Calculations on orthorhombic CuAuSn8 (C222) with DFT (PBEsol) yield a wavenumber of the lowest-lying optical phonon at the Brillouin zone centre (negative if imaginary) of 33.39 1/cm.
Calculations on TaNbN2 (Imm2) with PET-MAD-S 1.6 (machine-learned potential) yield a wavenumber of the lowest-lying optical phonon at the Brillouin zone centre (negative if imaginary) of 187.9 1/cm.
With DFT (PBE), we obtain for Pb2SnTiO6 (P4/mmm) a wavenumber of the lowest-lying optical phonon at the Brillouin zone centre (negative if imaginary) of -212.2 1/cm.
Calculations on hexagonal Pb6Se5Te (P-6m2) with DFT (PBEsol) yield a wavenumber of the lowest-lying optical phonon at the Brillouin zone centre (negative if imaginary) of 17.65 1/cm.
Calculations on trigonal Rb2PtC2 (P-3m1) with DFT (PBE) yield a wavenumber of the lowest-lying optical phonon at the Brillouin zone centre (negative if imaginary) of 35.18 1/cm.
With DFT (PBE), we obtain for trigonal Cd4Hg2SSe5 (P3m1) a wavenumber of the lowest-lying optical phonon at the Brillouin zone centre (negative if imaginary) of 18.76 1/cm.
With PET-OMat-S (machine-learned potential), we obtain for trigonal YScN2 (P-3m1) a wavenumber of the lowest-lying optical phonon at the Brillouin zone centre (negative if imaginary) of 87.20 1/cm.
With PBE+D3(BJ), we obtain for rhombohedral InGaSe2 (R3m) (+1% biaxial strain in the (0001) plane) a wavenumber of the lowest-lying optical phonon at the Brillouin zone centre (negative if imaginary) of 46.30 1/cm.
With DFT (PBEsol), we obtain for monoclinic CaMgZn4As4 (P2/m) (-2.4% biaxial strain in the (001) plane) a wavenumber of the lowest-lying optical phonon at the Brillouin zone centre (negative if imaginary) of 66.66 1/cm.
With PET-OMat-S (machine-learned potential), we obtain for hexagonal WRuN2 (P63/mmc) a wavenumber of the lowest-lying optical phonon at the Brillouin zone centre (negative if imaginary) of 32.70 1/cm.
Calculations on Li2AlInI6 (Fm-3m) with PET-OMat-S (machine-learned potential) yield a wavenumber of the lowest-lying optical phonon at the Brillouin zone centre (negative if imaginary) of -159.9 1/cm.
Calculations on orthorhombic YSc3Al2N6 (Pmm2) with PET-MAD-S 1.6+D3(BJ) (machine-learned potential) yield a wavenumber of the lowest-lying optical phonon at the Brillouin zone centre (negative if imaginary) of -182.0 1/cm.